Calculated properties

CaWO4 (space group No. 15), substitutional molybdenum on the tungsten site, 1 of 4 replaced by DFT (LDA) => calculated maximum gap around the Fermi energy 3.434 eV, calculated occupied-unoccupied gap 3.434 eV
Zr2PtNiGe4 (space group No. 6), neutral platinum vacancy, 32-site supercell, all Δμ = 0 relative to the elemental phases by DFT (LDA) (remark: doubtful: it includes the strain energy of another functional's geometry) => formation enthalpy 1.84 eV
Lu2BiO2 (space group No. 139) by hybrid DFT (HSE06) (remark: doubtful: it includes the strain energy of another functional's geometry) => E_f -2.76 eV/atom
MgSnAt4 (space group No. 12), nanosheet, 1L nanosheet by HSE06+D3 => ionization potential (IP) 5.64 eV
Sr2ZnReO6 (space group No. 87) by DFT (PBEsol) => net magnetization 0.10 μB/atom
Sc6RhTe2 (space group P31m), neutral Sc-on-Te antisite, 27-atom cell, from the pure elements by DFT (r2SCAN) => formation enthalpy 3.49 eV
Hg2Zn2Se3Te (space group No. 160), neutral zinc vacancy (site 1 of 2), 32-site supercell, all Δμ = 0 relative to the elemental phases by MACE-MPA-0 (machine-learned potential) => formation enthalpy 1.74 eV
HfTi3Bi2P2 (space group P3m1), (11-20) surface, 7.3 Å film by r2SCAN+D3(BJ)+SOC => electronic density of states near the Fermi level (within about 0.2 eV) 0.665 states/eV per atom
WIr2Al8 (space group Immm) by MACE-MPA-0 (machine-learned potential) (remark: without LO-TO splitting) => top zone-centre optical mode 378 cm^-1
Ca5Ir3O12 (space group P-62m) by mBEEF => electronic density of states near the Fermi level (within about 0.4 eV) 0.511 states/eV per atom
MgRu2Ge2 (space group No. 127), neutral magnesium on the germanium site, 30-site supercell, all Δμ = 0 relative to the elemental phases by DFT (PBEsol) => formation enthalpy 0.22 eV
rock-salt KBr (001) (space group No. 225), 19.7 Å thick film by DFT (r2SCAN) => ionization potential (IP) 6.27 eV; vs measured: KBr (Fm-3m): ionisation energy 8.37 eV (photoelectric threshold)
Sn3Si2 (space group No. 8), neutral silicon vacancy (site 2 of 4), calculated in a cell of 30 atoms by DFT (PBEsol) => electronic density of states near the Fermi level (within about 0.4 eV) 0.259 states/eV per atom
TiTaMo2 (space group No. 123), substitutional zirconium on the tantalum site, 1 of 8 replaced by DFT (r2SCAN) => electronic density of states near the Fermi level (within about 0.4 eV) 1.212 states/eV per atom
Mg2Rh5GaB2 (space group No. 127), substitutional lead on the gallium site, 1 of 4 replaced by MS0 => electronic density of states near the Fermi level (within about 0.4 eV) 0.243 states/eV per atom
Ge2Si (100) (space group No. 36), 11.8-Å-thick slab passivated with hydrogen by hybrid DFT (HSE06) => calculated direct gap E_g,dir 2.015 eV, surface energy γ relative to the bulk crystal and gas-phase H2 0.208 J/m^2
Sc2Te3 (space group No. 148) by MACE-MPA-0 (machine-learned potential) => E_f -1.26 eV/atom
hexagonal K3Bi (space group No. 194), substitutional selenium on the bismuth site, 1 of 6 replaced by DFT (r2SCAN) (remark: doubtful) => total magnetic moment per cell 0.496 μ_B, maximum atom-resolved spin moment 0.016 μ_B
YPd3Ga4 (space group No. 123), substitutional silicon on the gallium site, 1 of 16 replaced by hybrid DFT (HSE06) => energy of substitution 0.17 eV
Rb5Cl4I (100) (space group No. 12), 20.5 Å thick film by DFT (LDA) => E_vac − E_CBM 1.39 eV
CaPtGeSi2 (100) (space group No. 107), 6.4 Å thick film by DFT (r2SCAN) => γ_surf 0.95 J/m^2
TaNi9Si2 (space group No. 123), neutral nickel vacancy (site 2 of 4), calculated in a cell of 48 atoms by DFT (PBEsol) => electronic density of states near the Fermi level (within about 0.4 eV) 0.453 states/eV per atom
ScZrSi (space group P4/nmm), neutral Sc-on-Zr antisite, 24-atom cell, from the pure elements by vdW-DF2 (remark: doubtful: it includes the strain energy of another functional's geometry) => formation enthalpy -0.09 eV
La3ScZn4 (space group P4/mmm), (110) surface, 7.4 Å film by DFT (PBEsol) (remark: doubtful) => electronic density of states near the Fermi level (within about 0.2 eV) 1.033 states/eV per atom